First-principles data

## Be4 O3 S1 (No. 38), -2% isotropic strain within the (001) plane
r²SCAN+D3(BJ) results
lowest zone-center optical phonon frequency (negative if imaginary): 141.2 cm⁻¹
average high-frequency dielectric constant: 3.707
orientationally averaged refractive index in the long-wavelength limit: 1.925

## Cd1 S1 Te2 Zn2 (No. 119), +1.5% [001] uniaxial strain
Stillinger-Weber (force field) results
lowest zone-center optical phonon frequency (negative if imaginary): 70.39 cm⁻¹

## Al1 Ni7 (No. 139), +0.75% isotropic strain within the (100) plane
r²SCAN results
lowest zone-center optical phonon frequency (negative if imaginary): 147.9 cm⁻¹

## O1 Ti6 (No. 162)
PBEsol results
lowest zone-center optical phonon frequency (negative if imaginary): 145.4 cm⁻¹

## Ba2 O1 S3 Ti1 (No. 71), with the lattice vectors of Ba<sub>2</sub>HfOS<sub>3</sub>
PBEsol results
lowest zone-center optical phonon frequency (negative if imaginary): -477.5 cm⁻¹

## CdSbP (C2), +1.5% uniaxial strain along [100], other dimensions held
r²SCAN results
lowest zone-center optical phonon frequency (negative if imaginary): 49.43 cm⁻¹

## Al1 Ga1 N1 P1 (No. 17)
PBEsol results
lowest zone-center optical phonon frequency (negative if imaginary): 117.8 cm⁻¹

## NiAs-type titanium monosulphide, +1.5% shear deformation between [11-20] and [1-100]
HSE06 results
lowest zone-center optical phonon frequency (negative if imaginary): 256.9 cm⁻¹